Simulation summary

Task: estimate the r²SCAN-D4/SMD//B3LYP-D4 result for Ge-Ge cleavage by HF2⁻(aq) in SiGe modeled as the GeH(GeH3)(SiH3)-GeH3 cluster (1 M etchant, +3 explicit H2O, direct reaction, no adduct formed) (remark: this method missed its lab check; the change with temperature is unreliable; ωB97M-V's barriers for Ge and SiGe are far above those from measured etch rates).
Answer: base-10 logarithm of the per-bond Eyring rate in s⁻¹ at 80 °C and an etchant concentration of 1 mol L⁻¹ -10.5

Q: What does LC-ωPBE-D3(BJ)/SMD//B3LYP-D4 give for the cleavage of the SiF-Si bond beneath the dimer of the H-capped Si9 cage model of Si(100) by OH⁻ in water (associative pathway, 3 additional explicit waters, etchant concentration 1 mol/L) (remark: this method missed its lab check; the change with temperature is unreliable)?
A: The base-10 logarithm of the per-bond Eyring rate in s⁻¹ at 80 °C and an etchant concentration of 1 mol L⁻¹ is 4.8.

Task: estimate the r²SCAN-D4/SMD//B3LYP-D4 result for the aqueous cleavage of the Si-O bond of Si(CH3)2(CH2OC(O)(C(CH3)(=CH2)))-OCH2CH3 by acid hydrolysis with H3O⁺ (associative pathway, 3 additional explicit waters, etchant concentration 1 mol/L) (remark: this method missed its lab check; the change with temperature is unreliable).
Answer: base-10 logarithm of the per-bond Eyring rate in s⁻¹ at 80 °C and an etchant concentration of 1 mol L⁻¹ 1.0 and base-10 logarithm of the per-bond Eyring rate in s⁻¹ at 160 °C and an etchant concentration of 1 mol L⁻¹ 1.3

Task: estimate the r²SCAN-D4/SMD//B3LYP-D4 result for the aqueous cleavage of the Si-Si bond of Si(SiH3)2(OH)-SiH3 (a cluster model of silicon) by H2F3⁻ (3 further explicit waters, etchant at 1 mol/L, associative path) (remark: this method missed its lab check; the change with temperature is unreliable).
Answer: base-10 logarithm of the per-bond Eyring rate in s⁻¹ at 80 °C and an etchant concentration of 1 mol L⁻¹ 0.1